## amorphous InGaZnO4, Zn atom (neighbours O at 1.96, 1.97, 1.97 and 2.38 Å; nearest metal In at 3.04 Å; 2.77 Å from the defect) at an O vacancy (charge +2; the missing O was bonded to 1 Ga and 2 Zn; nearest metals Zn at 2.2 Å, Ga at 2.5 Å, Zn at 2.8 Å, Ga at 3.1 Å and Ga at 3.5 Å)
HSE06 ΔSCF on r2SCAN geometries results
remark: not checked against measurements; a learned potential made the glass; without the cell's charged background, about 0.2 eV higher per unit of positive charge
XPS chemical shift ΔEb of the Zn 2p level relative to its mean in the defect-free film: 0.61 eV